Calculated properties

compound; space group; theory; remark; result
BaCa2P2; P-3m1; HSE06; -; calculated bandgap 2.16 eV
LiSc2O3; C2/m; derived from r2SCAN and from the RPA on formation and cohesion (on r2SCAN's orbitals); -; absolute difference between the RPA and DFT formation energies 0.03 eV/atom
AgZn2AlS4(102); I-4; r2SCAN; -; γ_surf 0.54 J/m^2
CoBe3; Fm-3m; r2SCAN; the magnetic order is undecided; "highest magnetic moment on any atom 0.29 μB; magnetization 0.00 T; magnitude of the spin polarization at the Fermi level 0.00 %; energy of the lowest non-ferromagnetic order relative to the ferromagnetic state -1 meV per magnetic atom"